Simulation summary

Calculations on C$_{3}$BrN (space group #11) with HSE06+D3 yield a smallest first-neighbour distance of carbon of 1.160 Å and a longest C–neighbour distance in the first coordination sphere of 1.357 Å.
Calculations on Mg$_{2}$C$_{3}$ (magnesium carbide) (space group #12) with HSE06 yield a smallest first-neighbour distance of carbon of 1.318 Å and a longest C–neighbour distance in the first coordination sphere of 1.318 Å.